First-principles data

Formula; Space group; Case; Functional; Result
AlN; P63mc; interstitial O at the threading edge (a-type) dislocation, Burgers vector 1/3⟨11-20⟩, line along [0001], glide plane (1-100), core structure: 4 ring, one defect per 10.0 Å of line; r2SCAN meta-GGA; "shortest interatomic distance to O at the core in charge state -1 1.75 Å; net atomic charge of O at the dislocation core from Löwdin population analysis, charge state -1 -0.82 e; Hirshfeld magnetic moment of O at the dislocation core in charge state -1 0.02 μ_B; core-centre distance of the minimum-energy site, charge -1 2.1 Å; excess Voronoi volume of its most stable site in the clean dislocation core, for charge state -1 -2.4 %"
SiC; No. 216; O on C's site at the Si core of the 90° Shockley partial, Burgers vector 1/6⟨112⟩, line along ⟨110⟩, glide plane (111), core structure: glide set, with the double-period reconstruction, one defect per 12.3 Å of line; r2SCAN meta-GGA; "shortest interatomic distance from O in the bulk crystal (charge state +2) 2.00 Å; Lowdin charge of O, bulk defect in charge state +2 -0.68 e"